First-principles data

A neutral Ge vacancy (next to 4 Sn) in tetragonal Sn2SiGe3 in I-4m2 (periodic cell with 30 atoms) was studied in optPBE-vdW, where its electronic DOS in a window of about ±0.4 eV centered on the Fermi energy equals 0.176 states/eV per atom.
A substitutional Al impurity at the Zn site in monoclinic ordered Cs0.5Rb1.5ZnSn in Pm (1 in every 8 substituted) was studied in GGA-PBEsol (remark: doubtful: the moment doesn't fit the electron count, so bands are partly filled on this k-mesh), where its net spin magnetization integrated over the cell equals 0.750 μB and its largest local magnetic moment (spin contribution) equals 0.084 μB.
triclinic ordered Hg0.2Zn0.5Cd0.3S0.2Te0.8 in P1 was studied in r²SCAN, where its mean atomic volume equals 30 Å³/atom.
Within vdW-DF-cx, monoclinic Hf2Zr2CN in C2 (remark: doubtful: it includes the strain energy of another functional's geometry) is found to have an enthalpy of mixing ΔH_mix from the I-4m2 end members Zr4CN and Hf4CN of 2.419 meV atom⁻¹.